DFT results

formula	system	method	remark	result
borophosphosilicate glass with three B and two P to 14 Si (modelled as Si28B6P4O75)	reaction B-O + H2 → B-H + H-O of one molecule with one B-O bond, at one 1.37 Å bond picked for a low transition state, with the attacked B bonded to 3 O, and the leaving O to 1 B and 1 Si at an angle of 129° to the bond, at the transition state	r2SCAN+rVV10	the glass is a bond-switching model; the highest of 2 saddles	wavenumber of the imaginary mode with the remaining glass immobilised 1349 1/cm; distance between the attacked B and the leaving O 1.56 Å; distance from the molecule-derived attacking H to the attacked B site 1.36 Å; distance between the molecule's attacking and transferred hydrogen atoms 1.05 Å; distance d(O–H) between the leaving and transferred atoms 1.26 Å
amorphous Si$_{52}$N$_{56}$H$_{16}$ (a model of Si-rich SiN:H at 13 at.% H concentration)	reaction Si-H + HF → Si-F + H2 of one molecule with one Si-H bond, at one 1.47 Å bond picked for a low transition state, with the attacked Si bonded to 1 H and 3 N, and the leaving H to 1 Si, at the transition state	r2SCAN+rVV10	the glass is a bond-switching model; the highest of 2 saddles; the H passes by way of another atom	wavenumber of the imaginary mode with the remaining glass immobilised 24 1/cm; distance between the attacked Si and the leaving H 1.47 Å; Si(attacked)–F(molecule) distance 2.39 Å; distance between the attacking molecule's fluorine and the transferring hydrogen 1.04 Å; distance d between the departing hydrogen and the hydrogen being transferred 1.93 Å
amorphous hydrogenated silicon carbonitride (a-SiCN:H) containing 39 at.% hydrogen (Si$_{36}$N$_{22}$C$_{28}$H$_{54}$ model)	reaction Si-CH3 + HBr → Si-Br + CH4 of one molecule with one Si-CH3 bond, transition structure for one typical scissile bond (originally 1.86 Å), attack at Si bearing 2 N and 2 C, leaving-group C attached to 3 H and 1 Si at 110°, 111° and 112° to the intact bond	r2SCAN+rVV10	the glass is a bond-switching model	wavenumber of the imaginary mode with the remaining glass immobilised 88 1/cm; distance between the attacked Si and the leaving C 2.72 Å; Si(attacked)–Br(molecule) distance 3.57 Å; distance between the attacking molecule's bromine and the transferring hydrogen 2.67 Å; distance d(C–H) between the leaving and transferred atoms 1.13 Å
Si$_{40}$C$_{44}$H$_{60}$ model of a-SiC:H at 42 at% H	reaction Si-H + HCl → Si-Cl + H2 of one molecule with one Si-H bond, at one 1.51 Å bond picked as typical, with the attacked Si bonded to 1 H and 3 C, and the leaving H to 1 Si, at the transition state	r2SCAN+rVV10	the glass is a bond-switching model	wavenumber of the imaginary mode with the remaining glass immobilised 47 1/cm; distance between the attacked Si and the leaving H 2.30 Å; Si(attacked)–Cl(molecule) distance 3.23 Å; distance between the attacking molecule's chlorine and the transferring hydrogen 2.02 Å; distance d between the departing hydrogen and the hydrogen being transferred 0.77 Å
amorphous Si$_{40}$O$_{70}$ (SiOₓ, x = 1.75)	reaction Si-Si + HF → Si-F + H-Si of one molecule with one Si-Si bond, at one 2.29 Å bond picked for a low transition state, with the attacked Si bonded to 3 O and 1 Si, and the leaving Si to 3 O and 1 Si at angles of 100°, 109° and 120° to the bond, at the transition state	r2SCAN+rVV10	the glass is a bond-switching model; other bonds change too	wavenumber of the imaginary mode with the remaining glass immobilised 787 1/cm; Si···Si separation between the attacked centre and the departing atom 2.56 Å; Si(attacked)–F(molecule) distance 2.22 Å; distance between the attacking molecule's fluorine and the transferring hydrogen 1.27 Å; distance d(Si–H) between the leaving and transferred atoms 1.74 Å
fluorosilicate glass (SiOF) with 7% F (modelled as Si36F8O68)	reaction Si-F + H2 → Si-H + HF of one molecule with one Si-F bond, at one 1.58 Å bond picked for a low product, with the attacked Si bonded to 1 F and 3 O, and the leaving F to 1 Si, at the transition state	r2SCAN+rVV10	the glass is a bond-switching model	wavenumber of the imaginary mode with the remaining glass immobilised 755 1/cm; distance between the attacked Si and the leaving F 2.07 Å; distance from the molecule-derived attacking H to the attacked Si site 1.62 Å; distance between the molecule's attacking and transferred hydrogen atoms 0.98 Å; distance d(F–H) between the leaving and transferred atoms 1.18 Å
organosilicate glass (SiCOH) with 25% of its bridges as Si-CH$_2$-Si (Si$_{32}$C$_{16}$O$_{48}$H$_{32}$ model)	reaction Si-C + HCl → Si-Cl + H-C of one molecule with one Si-C bond, at the saddle point for cleavage of one 1.87 Å bond selected for a low-lying TS, attacked Si coordinated to 2 O and 2 C, departing C to 2 H and 2 Si at 108°, 108° and 120° relative to that bond	r2SCAN+rVV10	the glass is a bond-switching model	wavenumber of the imaginary mode with the remaining glass immobilised 42 1/cm; distance between the attacked Si and the leaving C 2.55 Å; Si(attacked)–Cl(molecule) distance 3.08 Å; distance between the attacking molecule's chlorine and the transferring hydrogen 2.22 Å; distance d(C–H) between the leaving and transferred atoms 1.14 Å
a-SiN:H with 20 at.% H (Si$_{44}$N$_{62}$H$_{26}$ model)	reaction Si-H + H2S → Si-SH + H2 of one molecule with one Si-H bond, at one 1.48 Å bond picked for a low transition state, with the attacked Si bonded to 1 H and 3 N, and the leaving H to 1 Si, at the transition state	r2SCAN+rVV10	the glass is a bond-switching model; other bonds change too	wavenumber of the imaginary mode with the remaining glass immobilised 392 1/cm; distance between the attacked Si and the leaving H 1.82 Å; Si(attacked)–S(molecule) distance 2.89 Å; distance between the attacking molecule's sulfur and the transferring hydrogen 2.02 Å; distance d between the departing hydrogen and the hydrogen being transferred 0.82 Å
BSG (Si$_{30}$B$_8$O$_{72}$, B:Si = 4:15)	reaction B-O + H2O → B-OH + H-O of one molecule with one B-O bond, at the transition state for a representative 1.37 Å B–O bond, attacked B coordinated by 3 O, leaving O by 1 B and 1 Si at 130° to the bond	r2SCAN+rVV10	the glass is a bond-switching model	wavenumber of the imaginary mode with the remaining glass immobilised 1187 1/cm; distance between the attacked B and the leaving O 1.64 Å; B(attacked)–O(molecule) distance 1.53 Å; distance between the attacking molecule's oxygen and the transferring hydrogen 1.26 Å; distance d(O–H) between the leaving and transferred atoms 1.21 Å
amorphous SiOCN with 11% H (modelled as Si40O40N18C10H14)	reaction Si-C + HF → Si-F + H-C of one molecule with one Si-C bond, at one 1.88 Å bond picked as typical, with the attacked Si bonded to 2 O, 1 N and 1 C, and the leaving C to 2 H and 2 Si at angles of 106°, 106° and 129° to the bond, at the transition state	r2SCAN+rVV10	the glass is a bond-switching model	wavenumber of the imaginary mode with the remaining glass immobilised 613 1/cm; distance between the attacked Si and the leaving C 2.15 Å; Si(attacked)–F(molecule) distance 2.05 Å; distance between the attacking molecule's fluorine and the transferring hydrogen 1.24 Å; distance d(C–H) between the leaving and transferred atoms 1.27 Å
amorphous hydrogenated silicon carbonitride (a-SiCN:H) containing 21 at.% hydrogen (Si$_{46}$N$_{32}$C$_{26}$H$_{28}$ model)	reaction Si-C + NH3 → Si-NH2 + H-C of one molecule with one Si-C bond, at one 1.92 Å bond picked for a low transition state, with the attacked Si bonded to 1 H, 1 N and 2 C, and the leaving C to 1 H and 3 Si at angles of 97°, 112° and 133° to the bond, at the transition state	r2SCAN+rVV10	the glass is a bond-switching model	wavenumber of the imaginary mode with the remaining glass immobilised 227 1/cm; distance between the attacked Si and the leaving C 2.83 Å; Si(attacked)–N(molecule) distance 1.85 Å; distance between the attacking molecule's nitrogen and the transferring hydrogen 1.04 Å; distance d(C–H) between the leaving and transferred atoms 1.96 Å
SiO$_2$ in the amorphous state	reaction Si-O + HF → Si-F + H-O of one molecule with one Si-O bond, TS structure for a 1.62 Å scissile bond chosen as representative, where the attacked silicon has 4 O ligands and the leaving oxygen binds 2 Si at 128° to the bond	r2SCAN+rVV10	a learned potential made the glass	wavenumber of the imaginary mode with the remaining glass immobilised 463 1/cm; distance between the attacked Si and the leaving O 1.76 Å; Si(attacked)–F(molecule) distance 1.92 Å; distance between the attacking molecule's fluorine and the transferring hydrogen 1.26 Å; distance d(O–H) between the leaving and transferred atoms 1.11 Å
Si$_{28}$B$_{24}$N$_{54}$C$_8$H$_{10}$ model of amorphous SiBCN with 8 at.% hydrogen	reaction Si-C + H2 → Si-H + H-C of one molecule with one Si-C bond, transition structure for one typical scissile bond (originally 1.9 Å), attack at Si bearing 3 N and 1 C, leaving-group C attached to 2 B and 2 Si at 99°, 107° and 119° to the intact bond	r2SCAN+rVV10	the glass is a bond-switching model; other bonds change too	wavenumber of the imaginary mode with the remaining glass immobilised 830 1/cm; distance between the attacked Si and the leaving C 2.66 Å; distance from the molecule-derived attacking H to the attacked Si site 1.60 Å; distance between the molecule's attacking and transferred hydrogen atoms 0.97 Å; distance d(C–H) between the leaving and transferred atoms 1.44 Å
non-crystalline silicon oxycarbide containing 9 atom % C but no H (simulation cell Si$_{42}$C$_{10}$O$_{64}$)	reaction Si-O + HF → Si-F + H-O of one molecule with one Si-O bond, at the TS for a typical Si–O bond with length 1.6 Å and Si–O–Si angle 131°, attacked Si having 3 O and 1 C neighbors, leaving O having 2 Si	r2SCAN+rVV10	the glass is a bond-switching model; the attacked bond doesn't fully break; a higher saddle may lie on the way	wavenumber of the imaginary mode with the remaining glass immobilised 238 1/cm; distance between the attacked Si and the leaving O 1.74 Å; Si(attacked)–F(molecule) distance 2.04 Å; distance between the attacking molecule's fluorine and the transferring hydrogen 1.48 Å; distance d(O–H) between the leaving and transferred atoms 1.03 Å
amorphous carbon-doped silicon oxide (SiCOH) with a methyl/Si molar ratio of one third (represented by Si$_{30}$C$_{10}$O$_{55}$H$_{30}$)	reaction Si-O + HF → Si-F + H-O of one molecule with one Si-O bond, TS structure for a 1.61 Å scissile bond chosen as representative, where the attacked silicon has 4 O ligands and the leaving oxygen binds 2 Si at 132° to the bond	r2SCAN+rVV10	the glass is a bond-switching model; the highest of 2 saddles	wavenumber of the imaginary mode with the remaining glass immobilised 489 1/cm; distance between the attacked Si and the leaving O 1.76 Å; Si(attacked)–F(molecule) distance 1.88 Å; distance between the attacking molecule's fluorine and the transferring hydrogen 1.27 Å; distance d(O–H) between the leaving and transferred atoms 1.12 Å
amorphous Si2N2O	reaction Si-O + H2 → Si-H + H-O of one molecule with one Si-O bond, at one 1.68 Å bond picked for a low product, with the attacked Si bonded to 3 O and 1 N, and the leaving O to 2 Si at an angle of 89° to the bond, at the transition state	r2SCAN+rVV10	a learned potential made the glass	wavenumber of the imaginary mode with the remaining glass immobilised 1113 1/cm; distance between the attacked Si and the leaving O 1.94 Å; distance from the molecule-derived attacking H to the attacked Si site 1.67 Å; distance between the molecule's attacking and transferred hydrogen atoms 1.11 Å; distance d(O–H) between the leaving and transferred atoms 1.14 Å
amorphous SiO2 with one OH group to six Si (modelled as Si36O75H6)	reaction Si-O + HF → Si-F + H-O of one molecule with one Si-O bond, at one 1.61 Å bond picked for a low transition state, with the attacked Si bonded to 4 O, and the leaving O to 2 Si at an angle of 130° to the bond, at the transition state	r2SCAN+rVV10	the glass is a bond-switching model; the attacked bond doesn't fully break	wavenumber of the imaginary mode with the remaining glass immobilised 365 1/cm; distance between the attacked Si and the leaving O 1.74 Å; Si(attacked)–F(molecule) distance 2.01 Å; distance between the attacking molecule's fluorine and the transferring hydrogen 1.30 Å; distance d(O–H) between the leaving and transferred atoms 1.10 Å
ZrSiO$_4$ in the amorphous state	reaction Si-O + H2O → Si-OH + H-O of one molecule with one Si-O bond, at one 1.67 Å bond picked as typical, with the attacked Si bonded to 4 O, and the leaving O to 1 Si and 2 Zr at angles of 126° and 129° to the bond, at the transition state	r2SCAN+rVV10	a learned potential made the glass; other bonds change too; the attacked bond doesn't fully break	wavenumber of the imaginary mode with the remaining glass immobilised 1123 1/cm; distance between the attacked Si and the leaving O 1.73 Å; Si(attacked)–O(molecule) distance 2.00 Å; distance between the attacking molecule's oxygen and the transferring hydrogen 1.27 Å; distance d(O–H) between the leaving and transferred atoms 1.22 Å
porous organosilicate glass (SiCOH) with two methyl groups to three Si (modelled as Si27C18O45H54)	reaction Si-CH3 + H2O → Si-OH + CH4 of one molecule with one Si-CH3 bond, at one 1.84 Å bond picked for a low transition state, with the attacked Si bonded to 3 O and 1 C, and the leaving C to 3 H and 1 Si at angles of 110°, 111° and 111° to the bond, at the transition state	r2SCAN+rVV10	the glass is a bond-switching model	wavenumber of the imaginary mode with the remaining glass immobilised 1160 1/cm; distance between the attacked Si and the leaving C 2.18 Å; Si(attacked)–O(molecule) distance 1.77 Å; distance between the attacking molecule's oxygen and the transferring hydrogen 1.12 Å; distance d(C–H) between the leaving and transferred atoms 1.50 Å
MgSiO$_3$ in the amorphous state	reaction Si-O + NH3 → Si-NH2 + H-O of one molecule with one Si-O bond, at one 1.62 Å bond picked as typical, with the attacked Si bonded to 4 O, and the leaving O to 1 Si and 3 Mg at angles of 80°, 128° and 139° to the bond, at the transition state	r2SCAN+rVV10	a learned potential made the glass; other bonds change too; the highest of 3 saddles	wavenumber of the imaginary mode with the remaining glass immobilised 140 1/cm; distance between the attacked Si and the leaving O 1.72 Å; Si(attacked)–N(molecule) distance 2.40 Å; distance between the attacking molecule's nitrogen and the transferring hydrogen 2.38 Å; distance d(O–H) between the leaving and transferred atoms 1.03 Å
Al$_2$SiO$_5$ in the amorphous state	reaction Si-O + NH3 → Si-NH2 + H-O of one molecule with one Si-O bond, at one 1.66 Å bond picked as typical, with the attacked Si bonded to 4 O, and the leaving O to 1 Si and 2 Al at angles of 106° and 116° to the bond, at the transition state	r2SCAN+rVV10	a learned potential made the glass; other bonds change too; the attacked bond doesn't fully break	wavenumber of the imaginary mode with the remaining glass immobilised 236 1/cm; distance between the attacked Si and the leaving O 1.67 Å; Si(attacked)–N(molecule) distance 2.58 Å; distance between the attacking molecule's nitrogen and the transferring hydrogen 1.77 Å; distance d(O–H) between the leaving and transferred atoms 1.00 Å
phosphorus-doped oxide (PSG) with 1 P per 8 Si (Si$_{32}$P$_4$O$_{74}$ cell)	reaction P-O + H2O → P-OH + H-O of one molecule with one P-O bond, TS structure for a 1.59 Å scissile bond chosen as representative, where the attacked phosphorus has 4 O ligands and the leaving oxygen binds 2 P at 133° to the bond	r2SCAN+rVV10	the glass is a bond-switching model; the highest of 2 saddles; the H passes by way of another atom; a higher saddle may lie on the way	wavenumber of the imaginary mode with the remaining glass immobilised 869 1/cm; distance between the attacked P and the leaving O 2.58 Å; P(attacked)–O(molecule) distance 1.56 Å; distance between the attacking molecule's oxygen and the transferring hydrogen 2.44 Å; distance d(O–H) between the leaving and transferred atoms 1.35 Å
hydrogenated amorphous silicon, with 10% H (modelled as H12Si108)	reaction Si-H + HF → Si-F + H2 of one molecule with one Si-H bond, at one 1.5 Å bond picked as typical, with the attacked Si bonded to H at 1.50, Si at 2.30, Si at 2.30 and Si at 2.36 Å, and the leaving H to 1 Si, at the transition state	r2SCAN+rVV10	a learned potential made the glass	wavenumber of the imaginary mode with the remaining glass immobilised 914 1/cm; distance between the attacked Si and the leaving H 1.74 Å; Si(attacked)–F(molecule) distance 2.11 Å; distance between the attacking molecule's fluorine and the transferring hydrogen 1.24 Å; distance d between the departing hydrogen and the hydrogen being transferred 0.94 Å
amorphous Hf2Si2O5N2	reaction Hf-N + H2O → Hf-OH + H-N of one molecule with one Hf-N bond, at one 2.08 Å bond picked for a low transition state and for a low product, with the attacked Hf bonded to 3 N and 2 O, and the leaving N to 1 Si and 2 Hf at angles of 97° and 117° to the bond, at the transition state	r2SCAN+rVV10	a learned potential made the glass; other bonds change too; the attacked bond doesn't fully break	wavenumber of the imaginary mode with the remaining glass immobilised 1034 1/cm; distance between the attacked Hf and the leaving N 2.15 Å; Hf(attacked)–O(molecule) distance 2.93 Å; distance between the attacking molecule's oxygen and the transferring hydrogen 1.23 Å; distance d(N–H) between the leaving and transferred atoms 1.38 Å